DFT results

We ran DFT-PBEsol on cubic ZnS (-1% biaxial strain in the (110) plane) and found that its energy difference ΔE with respect to the unstrained lattice is 2.265 meV/atom and its mean in-plane normal stress in the tension-positive convention is -1.497 GPa.
We ran MACE-MPA-0 (machine-learned potential) on beryllium cadmium zinc sulfide (BeCdZn$_{2}$S$_{4}$) [R3m, #160] (+1.5% biaxial strain in the (0001) plane) and found that its energy difference ΔE with respect to the unstrained lattice is 3.566 meV/atom and its mean in-plane normal stress in the tension-positive convention is 1.854 GPa.
We ran PET-MAD-S 1.6 (machine-learned potential) on Cd4HgTe5 [R3m] (+4.5% shear strain between [11-20] and [0001]) and found that its energy difference ΔE with respect to the unstrained lattice is 2.240 meV/atom and its shear stress component is 0.481 GPa.
We ran DFT-r2SCAN on rubidium gold silicide (RbAu$_{3}$Si) [R3m, #160] (+1.5% biaxial strain in the (11-20) plane, other dimensions held) and found that its energy difference ΔE with respect to the unstrained lattice is 4.516 meV/atom and its mean in-plane normal stress in the tension-positive convention is 1.980 GPa.